First-principles data

Crystal	Symmetry	Case	Method	Theoretical energy gap [eV]
PtPdTe4	P21/c	(001) surface, 13.3 Å film	WC	0.00
C1 Ca1 F1 K1 O3	#187	(11-20) facet, 12.9 Å thick film	HSE06@PBE	5.64